Formula; Symmetry; Case; Theory; Result
cubic LuH2; -; biaxial ε_∥ = +1.5%, (110) plane; r2SCAN; "electronic DOS in a window of about ±0.2 eV centered on the Fermi energy 0.184 states/eV per atom; Fermi velocity averaged over the Fermi surface 7.619 10⁵ m/s; energy relative to the unstrained structure 3.145 meV atom⁻¹; average in-plane normal stress (+ tensile, − compressive) 3.155 GPa"
Zn4CdS5; P3m1; biaxial ε_∥ = +2%, (0001) plane; SevenNet-l3i5+D3(BJ) (machine-learned potential); "energy relative to the unstrained structure 6.153 meV atom⁻¹; average in-plane normal stress (+ tensile, − compressive) 2.333 GPa"
NiRuSi4; C2/m; -; MS2; volume per atom 13.8 Å³ per atom
AlGa2SbAs2; Imm2; -; PBEsol; bulk modulus B_0 63 GPa